## orthorhombic InAsF4 (space group Cmmm, orthorhombic)
DFT-PBEsol results
formation energy from the elements: -1.8 eV atom⁻¹

## monoclinic Li2TaSbN4 (space group C2/m, monoclinic)
MACE-MPA-0 (machine-learned potential) results
formation energy from the elements: -0.5 eV atom⁻¹

## trigonal magnesium bismuth oxide Mg4Bi2O9 (space group P-3c1, trigonal)
DFT-PBEsol results
remark: doubtful: it includes the strain energy of another functional's geometry
formation energy from the elements: -2.0 eV atom⁻¹

## trigonal MoIr intermetallic (space group P-3m1, trigonal)
DFT-PBEsol results
formation energy from the elements: -0.1 eV atom⁻¹

## trigonal WNbS2Se2 (space group P3m1, trigonal)
DFT-r2SCAN results
remark: doubtful: it includes the strain energy of another functional's geometry
formation energy from the elements: -0.9 eV atom⁻¹

## trigonal K3ClI2 (space group P-3m1, trigonal)
DFT-PBEsol results
formation energy from the elements: -1.7 eV atom⁻¹

## monoclinic Pd2Ag7Cu3Sn4 intermetallic (space group Pm, monoclinic)
SCAN results
remark: doubtful: it includes the strain energy of another functional's geometry
formation energy from the elements: 0.0 eV atom⁻¹

## cubic zirconium platinum silicide ZrPtSi (space group F-43m, cubic)
DFT-PBE results
formation energy from the elements: -1.0 eV atom⁻¹

## orthorhombic Si3GeO8 (space group Pmmm, orthorhombic)
DFT-PBEsol results
formation energy from the elements: -2.5 eV atom⁻¹

## cubic Ni3Fe intermetallic (space group Fm-3m, cubic)
SevenNet-l3i5 (machine-learned potential) results
formation energy from the elements: 0.0 eV atom⁻¹

## orthorhombic hafnium niobium titanium silicide HfNbTi2Si4 (space group Pmmm, orthorhombic)
DFT-PBE results
remark: doubtful: it includes the strain energy of another functional's geometry
formation energy from the elements: -0.5 eV atom⁻¹

## orthorhombic Pb2ZrTiO6 (PZT 50/50) (space group Pmm2, orthorhombic)
DFT-PBE results
formation energy from the elements: -2.4 eV atom⁻¹

## Au3Cu4 (space group Imm2)
r2SCAN+rVV10 results
remark: doubtful: it includes the strain energy of another functional's geometry
formation energy from the elements: 0.0 eV atom⁻¹

## rhombohedral gallium bismuth aluminum oxide Ga5BiAl2O12 (space group R3, rhombohedral)
DFT-r2SCAN results
remark: doubtful: it includes the strain energy of another functional's geometry
formation energy from the elements: -2.2 eV atom⁻¹

## trigonal Nb3Mo3CN5 (space group P3m1, trigonal)
AM05 results
remark: doubtful: it includes the strain energy of another functional's geometry
formation energy from the elements: -0.7 eV atom⁻¹

## trigonal Zr3Si5C8 (space group P3m1, trigonal)
SevenNet-l3i5 (machine-learned potential) results
formation energy from the elements: 0.0 eV atom⁻¹

## GeZn3O4 (space group P4/mmm)
DFT-PBE results
remark: doubtful: it includes the strain energy of another functional's geometry
formation energy from the elements: -1.0 eV atom⁻¹

## Zn5STe4 (space group R3m)
DFT-PBEsol results
remark: doubtful: it includes the strain energy of another functional's geometry
formation energy from the elements: -0.4 eV atom⁻¹

## alarsite (aluminum arsenate)
DFT-PBE results
remark: doubtful: it includes the strain energy of another functional's geometry
formation energy from the elements: -1.9 eV atom⁻¹
measured: formation enthalpy = -2.4721 eV/atom (298.15 K)

## orthorhombic niobium tungsten telluride NbW3Te8 (space group Pmm2, orthorhombic)
DFT (LDA) results
remark: doubtful: it includes the strain energy of another functional's geometry
formation energy from the elements: -0.2 eV atom⁻¹

## hexagonal gallium tungsten nitride GaWN2 (space group P63/mmc, hexagonal)
WC results
remark: doubtful: it includes the strain energy of another functional's geometry
formation energy from the elements: -0.4 eV atom⁻¹

## monoclinic IrCuAl intermetallic (space group C2/m, monoclinic)
PET-MAD-S 1.6 (machine-learned potential) results
formation energy from the elements: -0.4 eV atom⁻¹

## rhombohedral scandium aluminum nitride ScAlN2 (space group R-3m, rhombohedral)
DFT-PBE results
formation energy from the elements: -1.5 eV atom⁻¹

## CuGeO2, sheet
SevenNet-0 (machine-learned potential) results
formation energy from the elements: -0.8 eV atom⁻¹

## tetragonal In2AlPAs2 (space group I-4m2, tetragonal)
PET-MAD-S 1.6 (machine-learned potential) results
formation energy from the elements: -0.4 eV atom⁻¹

## rhombohedral TaSbMo2O11 (space group R3m, rhombohedral)
PBE+D3(BJ) results
formation energy from the elements: -2.0 eV atom⁻¹

## orthorhombic sodium lithium iron fluoride NaLiFe2F6 (space group Amm2, orthorhombic)
DFT-PBEsol results
formation energy from the elements: -2.3 eV atom⁻¹

## rhombohedral LiMg5O3F5 (space group R3m, rhombohedral)
DFT-PBEsol results
formation energy from the elements: -3.0 eV atom⁻¹

## cubic NiFe2 intermetallic (space group Fm-3m, cubic)
SevenNet-0 (machine-learned potential) results
formation energy from the elements: 0.5 eV atom⁻¹

## cubic ZnSO4 (zinc sulfate) (space group F-43m, cubic)
SevenNet-l3i5 (machine-learned potential) results
formation energy from the elements: -1.3 eV atom⁻¹
measured: ZnSO4 (orthorhombic, Pnma): formation enthalpy = -980 kJ/mol

## beta-magnesium arsenide
PBEsol+D3(BJ) results
formation energy from the elements: -0.6 eV atom⁻¹
measured: Mg3As2 (phase not stated): formation enthalpy = -440 kJ/mol, or -0.91 eV/atom (298 K, Knudsen effusion mass spectrometry)

## orthorhombic TiAl2 intermetallic (space group Cmcm, orthorhombic)
MACE-MPA-0 (machine-learned potential) results
formation energy from the elements: -0.4 eV atom⁻¹